Formula  Symmetry  System  Functional  Result
trigonal Te  P3$_{2}$21, no. 154  +3.6% strain along [0001], no Poisson relaxation  PBE  mean distance to the closest neighbouring atom 2.896 Å; shortest Te nearest-neighbour distance 2.896 Å; distance from Te to its farthest first-shell neighbor 2.896 Å
Mg2CdZnO4  P4/mmm  +2% biaxial strain in the (110) plane, other dimensions held  PBEsol  mean distance to the closest neighbouring atom 2.223 Å; shortest Mg nearest-neighbour distance 2.223 Å; distance from Mg to its farthest first-shell neighbor 2.245 Å